First-principles data

Within HSE06 on r²SCAN geometries, an H atom (neighbours Ga at 1.77 Å (which has 3 O), In at 1.84 Å (5 O), In at 2.44 Å (5 O); nearest O at 2.32 and 2.41 Å) at an O vacancy holding one H (charge 0; as H on metal; the missing O was bonded to 3 In and 1 Ga; nearest metals Ga at 1.7 Å, In at 2.0 Å, In at 2.3 Å, In at 2.5 Å and Ga at 3.4 Å) in glassy InGaZnO₄ (remark: not checked against measurements; a learned potential made the glass; this form is never the stable one in HSE06) is found to have an isotropic ¹H HFCC of 7.2 MHz, a principal ¹H hyperfine coupling constant of least magnitude of 5.4 MHz, a principal ¹H hyperfine coupling constant of intermediate magnitude of 6.0 MHz and a largest-magnitude principal value of the ¹H hyperfine tensor of 10.2 MHz.